| Compound | System | Functional | Remark | Result |
|---|---|---|---|---|
| amorphous In-Ga-O with In:Ga = 1:1 | O atom (bonded to 1 In and 2 Ga; 2.60 Å from the defect) at an O vacancy holding two H (charge 0; as two H on metals; the missing O was bonded to 2 In and 1 Ga; nearest metals Ga at 1.7 Å, In at 2.2 Å, In at 2.2 Å, In at 3.6 Å and Ga at 3.7 Å) | r²SCAN | not checked against measurements; a learned potential made the glass; with the core hole its sign may differ | initial-state O 1s binding-energy shift (relative to its element's mean in the defect-free film) 0.04 eV; initial-state O 1s binding-energy shift (relative to the same atom without the defect) -0.15 eV |
| amorphous 1:3:2 indium-gallium-zinc oxide | O atom (bonded to 2 In and 1 Ga; 3.00 Å from the defect) at an O vacancy (charge +2; the missing O was bonded to 1 In and 2 Ga; nearest metals Ga at 2.4 Å, In at 2.5 Å, Ga at 2.5 Å, Zn at 2.9 Å and Zn at 3.3 Å) | r²SCAN | not checked against measurements; a learned potential made the glass; without the cell's charged background, about 0.2 eV higher per unit of positive charge; with the core hole its sign may differ | initial-state O 1s binding-energy shift (relative to its element's mean in the defect-free film) 0.07 eV; initial-state O 1s binding-energy shift (relative to the same atom without the defect) 0.25 eV |
| amorphous In-Ga-O with In:Ga = 1:2 | O atom (bonded to 1 In and 2 Ga; 3.01 Å from the defect) at an O vacancy (charge +2; the missing O was bonded to 1 In and 2 Ga; nearest metals Ga at 2.1 Å, Ga at 2.2 Å, In at 2.9 Å, In at 3.3 Å and Ga at 3.4 Å) | r²SCAN | not checked against measurements; a learned potential made the glass; without the cell's charged background, about 0.2 eV higher per unit of positive charge; with the core hole its sign may differ | initial-state O 1s binding-energy shift (relative to its element's mean in the defect-free film) -0.55 eV; initial-state O 1s binding-energy shift (relative to the same atom without the defect) 0.23 eV |
| amorphous In-Zn oxide (In:Zn = 1:3) | O atom (bonded to 4 Zn; to 3 Zn without the defect; 2.83 Å from the defect) at two interstitial H from a split H2 (charge 0; as one H on metal and a hydroxyl; the metals nearest to either H are Zn at 1.6 Å, Zn at 2.3 Å, Zn at 2.4 Å, Zn at 2.4 Å and Zn at 2.6 Å) | r²SCAN | not checked against measurements; a learned potential made the glass; with the core hole its sign may differ | initial-state O 1s binding-energy shift (relative to its element's mean in the defect-free film) -0.30 eV; initial-state O 1s binding-energy shift (relative to the same atom without the defect) -0.05 eV |
| amorphous In-Zn oxide (In:Zn = 5:1) | O atom (bonded to 3 In and 1 Zn; 2.68 Å from the defect) at an O vacancy with one H 2.3 Å away (charge -1; as H on metal; the missing O was bonded to 1 In and 2 Zn; the metals nearest to the vacant site are Zn at 1.5 Å, Zn at 1.6 Å, In at 1.8 Å, In at 3.0 Å and In at 3.7 Å) | r²SCAN | not checked against measurements; a learned potential made the glass; it may ionize in a larger cell; metals trap two of the electrons, and in HSE06 such forms are almost never as stable as charge +1; without the cell's charged background, about 0.2 eV higher per unit of positive charge; with the core hole its sign may differ | initial-state O 1s binding-energy shift (relative to its element's mean in the defect-free film) 0.14 eV; initial-state O 1s binding-energy shift (relative to the same atom without the defect) -0.16 eV |
| amorphous In-Ga-Zn oxide (In:Ga:Zn = 1:1:2) | O atom (bonded to 2 In and 1 Ga; 3.91 Å from the defect) at interstitial H (charge -1; as a hydroxyl; nearest metals Ga at 2.3 Å, Zn at 2.4 Å, In at 3.0 Å, Ga at 3.1 Å and In at 3.1 Å) | r²SCAN | not checked against measurements; a learned potential made the glass; it may ionize in a larger cell; metals trap two of the electrons, and in HSE06 such forms are almost never as stable as charge +1; without the cell's charged background, about 0.2 eV higher per unit of positive charge; with the core hole its sign may differ | initial-state O 1s binding-energy shift (relative to its element's mean in the defect-free film) -0.04 eV; initial-state O 1s binding-energy shift (relative to the same atom without the defect) 0.08 eV |
| amorphous 2:3:1 indium-gallium-zinc oxide | O atom (bonded to 2 In and 2 Ga; 2.79 Å from the defect) at an O vacancy (charge 0; the missing O was bonded to 1 In and 2 Ga; nearest metals In at 1.6 Å, Ga at 1.8 Å, Ga at 2.1 Å, In at 2.9 Å and In at 3.6 Å) | r²SCAN | not checked against measurements; a learned potential made the glass; with the core hole its sign may differ | initial-state O 1s binding-energy shift (relative to its element's mean in the defect-free film) 0.33 eV; initial-state O 1s binding-energy shift (relative to the same atom without the defect) 0.25 eV |
| amorphous In-Ga-O with In:Ga = 2:1 | O atom (bonded to 3 In and 1 Ga; 2.90 Å from the defect) at interstitial H (charge -1; as H on metal; nearest metals In at 1.9 Å, In at 1.9 Å, Ga at 2.3 Å, In at 3.2 Å and Ga at 3.3 Å) | r²SCAN | not checked against measurements; a learned potential made the glass; usually not the lowest form at this charge; without the cell's charged background, about 0.2 eV higher per unit of positive charge; with the core hole its sign may differ | initial-state O 1s binding-energy shift (relative to its element's mean in the defect-free film) -0.10 eV; initial-state O 1s binding-energy shift (relative to the same atom without the defect) -0.06 eV |
| amorphous 3:2:1 indium-gallium-zinc oxide | O atom (bonded to 3 Ga; 3.82 Å from the defect) at interstitial H (charge -1; as H on metal; nearest metals Zn at 1.7 Å, In at 1.8 Å, In at 2.6 Å, In at 3.3 Å and Ga at 3.7 Å) | r²SCAN | not checked against measurements; a learned potential made the glass; usually not the lowest form at this charge; without the cell's charged background, about 0.2 eV higher per unit of positive charge; with the core hole its sign may differ | initial-state O 1s binding-energy shift (relative to its element's mean in the defect-free film) 0.90 eV; initial-state O 1s binding-energy shift (relative to the same atom without the defect) 0.13 eV |
| amorphous In-Ga-Zn oxide (In:Ga:Zn = 1:4:1) | O atom (bonded to 1 In, 1 Ga and 1 Zn; 3.74 Å from the defect) at an O vacancy holding one H (charge +1; as H on metal; the missing O was bonded to 3 Ga; nearest metals Ga at 1.7 Å, Ga at 1.9 Å, Ga at 2.4 Å, Ga at 3.6 Å and Ga at 3.8 Å) | r²SCAN | not checked against measurements; a learned potential made the glass; without the cell's charged background, about 0.2 eV higher per unit of positive charge; with the core hole its sign may differ | initial-state O 1s binding-energy shift (relative to its element's mean in the defect-free film) -1.02 eV; initial-state O 1s binding-energy shift (relative to the same atom without the defect) 0.09 eV |
| amorphous Ga-Zn-O with Ga:Zn = 1:1 | O atom (bonded to 2 Ga and 1 Zn; 3.13 Å from the defect) at interstitial H (charge -1; as a hydroxyl; nearest metals Ga at 2.5 Å, Zn at 2.6 Å, Zn at 2.8 Å, Zn at 2.8 Å and Ga at 3.1 Å) | r²SCAN | not checked against measurements; a learned potential made the glass; metals trap two of the electrons; includes a lasting rearrangement of the glass; without the cell's charged background, about 0.2 eV higher per unit of positive charge; with the core hole its sign may differ | initial-state O 1s binding-energy shift (relative to its element's mean in the defect-free film) -0.30 eV; initial-state O 1s binding-energy shift (relative to the same atom without the defect) -0.05 eV |
| amorphous Ga-Zn-O with Ga:Zn = 1:5 | O atom (bonded to 5 Zn; 2.47 Å from the defect) at an O vacancy (charge 0; the missing O was bonded to 4 Zn; nearest metals Zn at 1.6 Å, Zn at 1.7 Å, Zn at 1.9 Å, Zn at 2.4 Å and Zn at 3.1 Å) | r²SCAN | not checked against measurements; a learned potential made the glass; with the core hole its sign may differ | initial-state O 1s binding-energy shift (relative to its element's mean in the defect-free film) -0.23 eV; initial-state O 1s binding-energy shift (relative to the same atom without the defect) 0.04 eV |
| amorphous In-Zn oxide (In:Zn = 1:5) | O atom (bonded to 1 In and 3 Zn; 3.05 Å from the defect) at an O vacancy (charge +2; the missing O was bonded to 4 Zn; nearest metals Zn at 2.1 Å, Zn at 2.4 Å, Zn at 2.5 Å, Zn at 3.1 Å and Zn at 3.2 Å) | r²SCAN | not checked against measurements; a learned potential made the glass; includes a lasting rearrangement of the glass; without the cell's charged background, about 0.2 eV higher per unit of positive charge; with the core hole its sign may differ | initial-state O 1s binding-energy shift (relative to its element's mean in the defect-free film) 0.28 eV; initial-state O 1s binding-energy shift (relative to the same atom without the defect) 0.23 eV |
| InGaZnO4 (amorphous) | O atom (bonded to 3 In and 1 Zn; 3.30 Å from the defect) at an O vacancy holding one H (charge -1; as H on metal; the missing O was bonded to 2 In and 1 Zn; nearest metals In at 1.8 Å, In at 1.9 Å, Zn at 2.2 Å, Ga at 2.8 Å and Ga at 3.0 Å) | r²SCAN | not checked against measurements; a learned potential made the glass; the structure isn't a minimum in HSE06; it may ionize in a larger cell; metals trap two of the electrons, and in HSE06 such forms are almost never as stable as charge +1; without the cell's charged background, about 0.2 eV higher per unit of positive charge; with the core hole its sign may differ | initial-state O 1s binding-energy shift (relative to its element's mean in the defect-free film) -0.29 eV; initial-state O 1s binding-energy shift (relative to the same atom without the defect) -0.26 eV |
| amorphous In-Ga-Zn oxide (In:Ga:Zn = 2:1:1) | O atom (bonded to 1 In, 2 Ga and 1 Zn; 3.57 Å from the defect) at interstitial H (charge +1; as a hydroxyl; nearest metals Ga at 2.4 Å, Ga at 2.6 Å, Ga at 2.8 Å, In at 3.1 Å and Zn at 3.1 Å) | r²SCAN | not checked against measurements; a learned potential made the glass; without the cell's charged background, about 0.2 eV higher per unit of positive charge; with the core hole its sign may differ | initial-state O 1s binding-energy shift (relative to its element's mean in the defect-free film) 0.34 eV; initial-state O 1s binding-energy shift (relative to the same atom without the defect) -0.02 eV |
| amorphous In-Zn-O with In:Zn = 2:1 | O atom (bonded to 1 In and 3 Zn; 3.62 Å from the defect) at an O vacancy (charge 0; the missing O was bonded to 3 In and 1 Zn; nearest metals In at 1.7 Å, In at 2.2 Å, Zn at 2.3 Å, In at 2.7 Å and Zn at 3.4 Å) | r²SCAN | not checked against measurements; a learned potential made the glass; it may ionize in a larger cell; with the core hole its sign may differ | initial-state O 1s binding-energy shift (relative to its element's mean in the defect-free film) 0.06 eV; initial-state O 1s binding-energy shift (relative to the same atom without the defect) -0.17 eV |
| amorphous Ga-Zn-O with Ga:Zn = 2:1 | O atom (bonded to 2 Ga and 1 Zn; 3.18 Å from the defect) at interstitial H (charge -1; as a hydroxyl; nearest metals Ga at 2.4 Å, Zn at 2.5 Å, Ga at 2.7 Å, Zn at 2.8 Å and Ga at 2.9 Å) | r²SCAN | not checked against measurements; a learned potential made the glass; metals trap two of the electrons; includes a lasting rearrangement of the glass; without the cell's charged background, about 0.2 eV higher per unit of positive charge; with the core hole its sign may differ | initial-state O 1s binding-energy shift (relative to its element's mean in the defect-free film) -0.24 eV; initial-state O 1s binding-energy shift (relative to the same atom without the defect) -0.36 eV |
| amorphous 3:1:1 indium-gallium-zinc oxide | O atom (bonded to 1 In, 1 Ga and 1 Zn; 1.72 Å from the defect) at interstitial H (charge -1; as a hydroxyl; nearest metals Ga at 2.4 Å, In at 2.5 Å, In at 2.6 Å, Ga at 2.9 Å and In at 3.1 Å) | r²SCAN | not checked against measurements; a learned potential made the glass; it may ionize in a larger cell; metals trap two of the electrons, and in HSE06 such forms are almost never as stable as charge +1; includes a lasting rearrangement of the glass; without the cell's charged background, about 0.2 eV higher per unit of positive charge; with the core hole its sign may differ | initial-state O 1s binding-energy shift (relative to its element's mean in the defect-free film) 0.06 eV; initial-state O 1s binding-energy shift (relative to the same atom without the defect) 0.32 eV |
| amorphous In-Ga oxide (In:Ga = 1:5) | O atom (bonded to 1 In and 2 Ga; 3.19 Å from the defect) at an O vacancy (charge 0; the missing O was bonded to 3 Ga; nearest metals Ga at 1.5 Å, Ga at 1.7 Å, Ga at 1.9 Å, Ga at 3.6 Å and Ga at 3.6 Å) | r²SCAN | not checked against measurements; a learned potential made the glass; with the core hole its sign may differ | initial-state O 1s binding-energy shift (relative to its element's mean in the defect-free film) -0.10 eV; initial-state O 1s binding-energy shift (relative to the same atom without the defect) -0.13 eV |
| amorphous In-Zn-O with In:Zn = 1:2 | O atom (bonded to 2 In and 2 Zn; 2.53 Å from the defect) at an O vacancy holding one H (charge +1; as H on metal; the missing O was bonded to 2 In and 2 Zn; nearest metals Zn at 2.0 Å, In at 2.1 Å, Zn at 2.1 Å, In at 2.5 Å and Zn at 2.9 Å) | r²SCAN | not checked against measurements; a learned potential made the glass; without the cell's charged background, about 0.2 eV higher per unit of positive charge; with the core hole its sign may differ | initial-state O 1s binding-energy shift (relative to its element's mean in the defect-free film) -0.09 eV; initial-state O 1s binding-energy shift (relative to the same atom without the defect) 0.05 eV |
| Ga2O3 (amorphous) | O atom (bonded to 3 Ga; 3.19 Å from the defect) at an O vacancy (charge +2; the missing O was bonded to 3 Ga; nearest metals Ga at 1.7 Å, Ga at 2.1 Å, Ga at 2.8 Å, Ga at 3.1 Å and Ga at 3.6 Å) | r²SCAN | not checked against measurements; a learned potential made the glass; includes a lasting rearrangement of the glass; without the cell's charged background, about 0.2 eV higher per unit of positive charge; with the core hole its sign may differ | initial-state O 1s binding-energy shift (relative to its element's mean in the defect-free film) 0.08 eV; initial-state O 1s binding-energy shift (relative to the same atom without the defect) 0.21 eV |
| amorphous 2:1:3 indium-gallium-zinc oxide | O atom (neighbours Zn at 1.96 Å (which has 5 O), Zn at 2.06 Å (4 O), In at 2.17 Å (5 O), In at 2.31 Å (5 O)), defect-free, quenched sample 7 | r²SCAN | not checked against measurements; a learned potential made the glass | initial-state O 1s binding-energy shift (relative to its element's mean in the defect-free film) 0.37 eV |
| amorphous 4:2:3 indium-gallium-zinc oxide | O atom (bonded to 3 In; to 3 In and 1 Zn without the defect; 3.51 Å from the defect) at interstitial H (charge +1; as a hydroxyl; nearest metals In at 2.6 Å, In at 2.7 Å, In at 2.8 Å, In at 2.9 Å and Ga at 3.1 Å) | r²SCAN | not checked against measurements; a learned potential made the glass; without the cell's charged background, about 0.2 eV higher per unit of positive charge; with the core hole its sign may differ | initial-state O 1s binding-energy shift (relative to its element's mean in the defect-free film) 0.16 eV; initial-state O 1s binding-energy shift (relative to the same atom without the defect) -0.17 eV |
| amorphous 1:1:4 indium-gallium-zinc oxide | O atom (bonded to 1 Ga and 2 Zn; 3.73 Å from the defect) at interstitial H (charge +1; as a hydroxyl; nearest metals Zn at 2.4 Å, Ga at 2.4 Å, Zn at 2.6 Å, In at 2.7 Å and Ga at 3.3 Å) | r²SCAN | not checked against measurements; a learned potential made the glass; includes a lasting rearrangement of the glass; without the cell's charged background, about 0.2 eV higher per unit of positive charge; with the core hole its sign may differ | initial-state O 1s binding-energy shift (relative to its element's mean in the defect-free film) -0.17 eV; initial-state O 1s binding-energy shift (relative to the same atom without the defect) 0.06 eV |
| amorphous 10:1:1 indium-gallium-zinc oxide | O atom (bonded to 4 In; 3.97 Å from the defect) at interstitial H (charge -1; as a hydroxyl; nearest metals Ga at 2.5 Å, In at 2.7 Å, In at 2.9 Å, In at 2.9 Å and In at 2.9 Å) | r²SCAN | not checked against measurements; a learned potential made the glass; metals trap two of the electrons, and in HSE06 such forms are almost never as stable as charge +1; without the cell's charged background, about 0.2 eV higher per unit of positive charge; with the core hole its sign may differ | initial-state O 1s binding-energy shift (relative to its element's mean in the defect-free film) 0.16 eV; initial-state O 1s binding-energy shift (relative to the same atom without the defect) 0.05 eV |
| amorphous Ga-Zn-O with Ga:Zn = 5:1 | O atom (bonded to 2 Ga and 1 Zn; 2.98 Å from the defect) at an O vacancy holding two H (charge 0; as two H on metals; the missing O was bonded to 3 Ga; nearest metals Ga at 1.8 Å, Ga at 2.1 Å, Ga at 2.2 Å, Ga at 3.1 Å and Zn at 3.4 Å) | r²SCAN | not checked against measurements; a learned potential made the glass; with the core hole its sign may differ | initial-state O 1s binding-energy shift (relative to its element's mean in the defect-free film) -0.19 eV; initial-state O 1s binding-energy shift (relative to the same atom without the defect) 0.08 eV |
| amorphous In-Zn-O with In:Zn = 1:1 | O atom (bonded to 1 In and 3 Zn; 3.48 Å from the defect) at an O vacancy (charge +2; the missing O was bonded to 2 In and 2 Zn; nearest metals In at 2.4 Å, In at 2.7 Å, Zn at 2.7 Å, Zn at 2.7 Å and Zn at 2.7 Å) | r²SCAN | not checked against measurements; a learned potential made the glass; without the cell's charged background, about 0.2 eV higher per unit of positive charge; with the core hole its sign may differ | initial-state O 1s binding-energy shift (relative to its element's mean in the defect-free film) 0.11 eV; initial-state O 1s binding-energy shift (relative to the same atom without the defect) -0.17 eV |
| amorphous 3:1:2 indium-gallium-zinc oxide | O atom (bonded to 3 In and 1 Zn; 3.63 Å from the defect) at interstitial H (charge +1; as a hydroxyl; nearest metals Zn at 2.5 Å, In at 2.5 Å, In at 2.8 Å, In at 2.9 Å and Ga at 2.9 Å) | r²SCAN | not checked against measurements; a learned potential made the glass; without the cell's charged background, about 0.2 eV higher per unit of positive charge; with the core hole its sign may differ | initial-state O 1s binding-energy shift (relative to its element's mean in the defect-free film) 0.20 eV; initial-state O 1s binding-energy shift (relative to the same atom without the defect) 0.34 eV |
| amorphous 1:2:1 indium-gallium-zinc oxide | O atom (bonded to 2 In, 1 Ga and 1 Zn; 3.12 Å from the defect) at an O vacancy holding one H (charge +1; as H on metal; the missing O was bonded to 2 Ga and 1 Zn; nearest metals Ga at 1.7 Å, Zn at 2.2 Å, Ga at 2.9 Å, Ga at 3.0 Å and Zn at 3.3 Å) | r²SCAN | not checked against measurements; a learned potential made the glass; includes a lasting rearrangement of the glass; without the cell's charged background, about 0.2 eV higher per unit of positive charge; with the core hole its sign may differ | initial-state O 1s binding-energy shift (relative to its element's mean in the defect-free film) -0.66 eV; initial-state O 1s binding-energy shift (relative to the same atom without the defect) -0.60 eV |
| amorphous In2O3 | O atom (bonded to 3 In; 3.70 Å from the defect) at interstitial H (charge +1; as a hydroxyl; nearest metals In at 2.6 Å, In at 2.6 Å, In at 2.6 Å, In at 2.7 Å and In at 2.8 Å) | r²SCAN | not checked against measurements; a learned potential made the glass; without the cell's charged background, about 0.2 eV higher per unit of positive charge; with the core hole its sign may differ | initial-state O 1s binding-energy shift (relative to its element's mean in the defect-free film) -0.48 eV; initial-state O 1s binding-energy shift (relative to the same atom without the defect) -0.07 eV |
| amorphous In-Ga-Zn oxide (In:Ga:Zn = 4:1:1) | O atom (bonded to 2 In and 1 Ga; 3.36 Å from the defect) at interstitial H (charge +1; as a hydroxyl; nearest metals Zn at 2.4 Å, Ga at 2.5 Å, In at 2.6 Å, In at 2.8 Å and In at 2.9 Å) | r²SCAN | not checked against measurements; a learned potential made the glass; without the cell's charged background, about 0.2 eV higher per unit of positive charge; with the core hole its sign may differ | initial-state O 1s binding-energy shift (relative to its element's mean in the defect-free film) 0.19 eV; initial-state O 1s binding-energy shift (relative to the same atom without the defect) -0.04 eV |
| amorphous In-Ga-Zn oxide (In:Ga:Zn = 1:3:6) | O atom (bonded to 4 Zn; to 3 Zn without the defect; 2.78 Å from the defect) at an O vacancy holding one H (charge -1; as H on metal; the missing O was bonded to 1 Ga and 3 Zn; nearest metals Zn at 1.7 Å, Ga at 1.8 Å, Zn at 2.1 Å, Zn at 2.1 Å and Ga at 3.4 Å) | r²SCAN | not checked against measurements; a learned potential made the glass; it may ionize in a larger cell; metals trap two of the electrons, and in HSE06 such forms are almost never as stable as charge +1; without the cell's charged background, about 0.2 eV higher per unit of positive charge; with the core hole its sign may differ | initial-state O 1s binding-energy shift (relative to its element's mean in the defect-free film) -0.46 eV; initial-state O 1s binding-energy shift (relative to the same atom without the defect) 0.38 eV |